Calculated properties

Formula  Case  Theory  Mean atomic charge of Si from Bader analysis [e]  Mean atomic charge of Hf from Bader analysis [e]  Mean atomic charge of Sn from Bader analysis [e]  Mean atomic charge of O from Bader analysis [e]
(Si, Sn) co-doped monoclinic HfO2 (P21/c) with 6.25% Si and 6.25% Sn on the cation sites  stress-free, one quasi-random Hf28Si2Sn2O64 cell  r2SCAN+rVV10  3.29  2.72  2.62  -1.38